Ba2Pd6P3 in P-62m by r²SCAN → real part of the dielectric function at 633 nm 0.97, imaginary part of the relative permittivity at 633 nm 14
CaYAl4 in F-43m by r²SCAN → real part of the dielectric function at 633 nm 4.9, imaginary part of the relative permittivity at 633 nm 27
TaAgAu2 in P4/mmm by r²SCAN → real part of the dielectric function at 633 nm -11, imaginary part of the relative permittivity at 633 nm 15
YNi3P2 in C2/m by r²SCAN → real part of the dielectric function at 633 nm 1.1, imaginary part of the relative permittivity at 633 nm 13
Ca4RuZn in C2/c by r²SCAN → real part of the dielectric function at 633 nm -9.4, imaginary part of the relative permittivity at 633 nm 12
ZrPd7 in Fm-3m by r²SCAN → real part of the dielectric function at 633 nm -3.1, imaginary part of the relative permittivity at 633 nm 23
Sr3Cu3Zn2 in Cmcm by r²SCAN → real part of the dielectric function at 633 nm -9.7, imaginary part of the relative permittivity at 633 nm 9.8
Pd5CdAs in P4/mmm by r²SCAN → real part of the dielectric function at 633 nm -5.0, imaginary part of the relative permittivity at 633 nm 22
Bi2PdO4 in I4cm by r²SCAN → real part of the dielectric function at 633 nm 7.5, imaginary part of the relative permittivity at 633 nm 1.6
Li2Ba2Cd in Immm by r²SCAN → real part of the dielectric function at 633 nm -7.4, imaginary part of the relative permittivity at 633 nm 11
V12RhGe3 in Pmmm by r²SCAN → real part of the dielectric function at 633 nm -5.9, imaginary part of the relative permittivity at 633 nm 32
Sc2HfCu in P4/mmm by r²SCAN → real part of the dielectric function at 633 nm -5.1, imaginary part of the relative permittivity at 633 nm 13